Calculated properties

crystal & symmetry & functional & calculated bandgap [eV] \\
\hline
ZrK₂O₃ & Pnma & G0W0 with spin-orbit coupling & 6.09 \\
BaCeO₅ & Pmmm & HSE06 & 2.39 \\
RbK₂TaO₈ & I4̄2m & r2SCAN+rVV10 & 3.98 \\
HfLu₂CaSe₆ & Cmcm & HSE06 & 2.01 \\
U₆PtSr₅Ba₁₂O₃₆ & P1̄ & HSE06 & 3.24 \\
Nb₂NaKTe₄ & P3̄m1 & HSE06 & 0.98 \\
W₄Ba₅O₁₅ & R3̄m & r2SCAN+rVV10 & 0.00 \\
TcPt₁₄CuO₁₆ & P1̄ & HSE06 & 0.74 \\